Computed values

According to DD-PBE0 on HSE06 geometries, H at an interstitial site next to an In monovacancy (H_i–V_In) in cubic In2O3 (charge -1, spin 1/2, on the In site with 6 O at a mean 2.19 Å, about C1 symmetry, nucleus: O with 3 In at 2.18 to 2.29 Å, with the most spin) (remark: this charge is never the stable one) has a ¹⁷O Fermi contact term of -49.3 MHz, an axial component of the ¹⁷O hyperfine tensor, (A∥ − A_iso)/2 of -131 MHz, a ¹⁷O CQ of -13.4 MHz and a Voronoi spin population of the atom of 0.894 electrons. At the DD-PBE0 on HSE06 geometries level, a substitutional Ga impurity at the Si site next to a substitutional C impurity at the O site (Ga_Si–C_O) in α-quartz SiO2 (No. 154) (charge 0, spin 1/2, about C1 symmetry, nucleus: O with 2 Si at 1.61 Å, 2.8 Å from the atom with the most spin) shows a ¹⁷O Fermi contact term of -4.55 MHz, an axial component of the ¹⁷O hyperfine tensor, (A∥ − A_iso)/2 of -2.33 MHz, a ¹⁷O CQ of -4.52 MHz and a Voronoi spin population of the atom of 0.012 electrons. At the DD-PBE0 on HSE06 geometries level, Ti on Zr's site in monoclinic ZrO2 (P21/c) (charge +2, spin 1, about C1 symmetry, nucleus: O with 1 Ti at 1.89 Å and 2 Zr at 2.21 to 2.41 Å, 2.54 Å from the atom with the most spin) (remark: a lower, rearranged state exists) shows a ¹⁷O Fermi contact term of -23.9 MHz, an axial component of the ¹⁷O hyperfine tensor, (A∥ − A_iso)/2 of -12.8 MHz, a ¹⁷O CQ of -2.74 MHz and a Voronoi spin population of the atom of 0.301 electrons. At the HSE06 level, a substitutional O impurity at the N site next to a substitutional C impurity at the Si site (O_N–C_Si) in β-Si3N4 (No. 176) (charge -2, spin 1/2, on the N site with 3 Si at a mean 1.74 Å, about C1 symmetry, nucleus: O with 2 Si at 1.59 to 1.64 Å, part of the defect, 2.4 Å from the atom with the most spin) shows a ¹⁷O Fermi contact term of -26.9 MHz, an axial component of the ¹⁷O hyperfine tensor, (A∥ − A_iso)/2 of -4.31 MHz, a ¹⁷O CQ of -5.08 MHz, a quadrupole asymmetry parameter of 0.66, a Voronoi spin population of the atom of 0.029 electrons and an atomic s spin population ρs (PAW sphere) of 0.003 electrons. At the HSE06 level, Fe at an interstitial site (Fe_i) in corundum (Al2O3) (charge +3, spin 1/2, about Ci symmetry, nucleus: O with 4 Al at 1.85 to 1.97 Å, 3.27 Å from the atom with the most spin, mean of 2 alike) shows a ¹⁷O Fermi contact term of -1.12 MHz, an axial component of the ¹⁷O hyperfine tensor, (A∥ − A_iso)/2 of -0.43 MHz, a ¹⁷O CQ of 2.54 MHz, a quadrupole asymmetry parameter of 0.40, a Voronoi spin population of the atom of 0.001 electrons and a Np↑ − Np↓ in the atom's PAW sphere of 0.001 electrons. At the r²SCAN on HSE06 geometries level, a silicon–oxygen divacancy (V_Si–V_O) in hafnon (HfSiO4) (charge -3, spin 1/2, about Cs symmetry, nucleus: O with 1 Si at 1.63 Å and 2 Hf at 2.19 Å, 2.19 Å from the atom with the most spin) (remark: in a test radical the isotropic part was over 25% off the all-electron value) shows a ¹⁷O Fermi contact term of -20.0 MHz and an axial component of the ¹⁷O hyperfine tensor, (A∥ − A_iso)/2 of -2.17 MHz. According to PBEsol on HSE06 geometries, C on O's site in rutile SnO2 (P42/mnm) (charge -1, spin 1/2, about C2v symmetry, nucleus: O with 3 Sn at 2.03 to 2.10 Å, 3.0 Å from the atom with the most spin, mean of 4 alike) has a ¹⁷O Fermi contact term of -9.08 MHz, an axial component of the ¹⁷O hyperfine tensor, (A∥ − A_iso)/2 of -2.68 MHz, a ¹⁷O CQ of 6.26 MHz and a Voronoi spin population of the atom of 0.019 electrons. At the PBEsol on HSE06 geometries level, Ga on Hf's site in HfZrO4 (Pc) (polar orthorhombic phase, Hf and Zr in alternate (001) planes, charge +1, spin 1, about C1 symmetry, nucleus: O with 1 Ga at 1.95 Å and 2 Zr at 2.05 to 2.20 Å, 2.73 Å from the atom with the most spin) (remark: a lower, rearranged state exists) shows a ¹⁷O Fermi contact term of -1.68 MHz, an axial component of the ¹⁷O hyperfine tensor, (A∥ − A_iso)/2 of -5.55 MHz, a ¹⁷O CQ of -2.92 MHz and a Voronoi spin population of the atom of 0.074 electrons. According to DD-PBE0 on HSE06 geometries, Mo on Hf's site in monoclinic HfO2 (P21/c) (charge -2, spin 1, about C1 symmetry, nucleus: O with 2 Hf at 1.98 to 2.07 Å and 1 Mo at 2.17 Å, 2.17 Å from the atom with the most spin) (remark: this charge is never the stable one) has a ¹⁷O Fermi contact term of 3.05 MHz, an axial component of the ¹⁷O hyperfine tensor, (A∥ − A_iso)/2 of -1.08 MHz, a ¹⁷O CQ of -1.71 MHz and a Voronoi spin population of the atom of 0.027 electrons. According to HSE06, a Ga monovacancy next to a substitutional Si impurity at the Ga site (V_Ga–Si_Ga) in monoclinic Ga2O3 (charge -1, spin 1/2, on the Ga site with 4 O at a mean 1.84 Å and the Ga site with 4 O at a mean 1.84 Å, about Cs symmetry, nucleus: O with 4 Ga at 1.87 to 2.12 Å, 2.56 Å from the atom with the most spin, mean of 2 alike) (remark: this charge is never the stable one) has a ¹⁷O Fermi contact term of -7.11 MHz, an axial component of the ¹⁷O hyperfine tensor, (A∥ − A_iso)/2 of -7.46 MHz, a ¹⁷O CQ of -2.30 MHz, a quadrupole asymmetry parameter of 0.17, a Voronoi spin population of the atom of 0.039 electrons and an atomic s spin population ρs (PAW sphere) of 0.001 electrons. At the PBEsol on HSE06 geometries level, H at an interstitial site next to a substitutional Al impurity at the Si site (H_i–Al_Si) in sinoite (Si2N2O) (charge +1, spin 1/2, about C1 symmetry, nucleus: O with 2 Si at 1.60 to 1.64 Å, 2.64 Å from the atom with the most spin) shows a ¹⁷O Fermi contact term of -5.86 MHz, an axial component of the ¹⁷O hyperfine tensor, (A∥ − A_iso)/2 of -5.54 MHz, a ¹⁷O CQ of -4.48 MHz and a Voronoi spin population of the atom of 0.032 electrons. At the DD-PBE0 on HSE06 geometries level, a vacancy of Sr in tetragonal SrTiO3 (I4/mcm) (charge -1, spin 1/2, about C1 symmetry, nucleus: O with 2 Ti at 1.89 to 2.06 Å and 2 Sr at 2.64 to 2.74 Å, 2.71 Å from the atom with the most spin, mean of 2 alike) (remark: this charge is never the stable one; some of the distortion may be the host's own) shows a ¹⁷O Fermi contact term of -5.69 MHz, an axial component of the ¹⁷O hyperfine tensor, (A∥ − A_iso)/2 of -8.18 MHz, a ¹⁷O CQ of -1.30 MHz and a Voronoi spin population of the atom of 0.048 electrons.